Compound & Symmetry & Method & CIELAB lightness & Smallest principal plasma frequency ħω_p [eV] \\
\hline
CaC2-type C2Lu & - & DFT-r2SCAN & 97 & 6.87 \\
C6CaLu2 & I4/mmm, no. 139 & DFT-r2SCAN & 88 & 4.61 \\